DFT results

| Crystal | System | Functional | Remark | Lowest phonon scattering resonance frequency (sharp or broad) from phase-shift analysis [THz] |
|---|---|---|---|---|
| 4H-SiC | Mn_Si, 4H polytype, quasi-cubic (k) Si site, charge +1, 2 unpaired electrons | PBEsol (partly with r2SCAN force constants) + T-matrix | not checked against measurements; the defect's scattering is probably a little low; a charged defect's resonance can depend on the cell's size; leaves out scattering by the defect's spin or reorientation; from a small supercell, whose images affect the defect strongly | 6.2 |